r²SCAN+rVV10 predicts that a shorted metal-ferroelectric-metal structure of Pca2_1 Hf0.5Zr0.5O2(001) with Ti-terminated TiN(111) as top and bottom electrodes (8 cation planes thick, ordered alloy, rock-salt TiN strained to fit the film, abrupt single-domain model, polarization counted from cubic fluorite, with 1/2 O added for each outermost cation at its top interface, polarized toward the top interface, at the interface that the polarization points away from) (remark: not checked against measurements) has a N_contacts/A for Hf(film)–Ti(electrode) of 12.6 per nm², a d_min(Hf_film–Ti_electrode) of 2.92 Å and an average contact length d_avg from hafnium in the film to titanium in the electrode of 3.40 Å.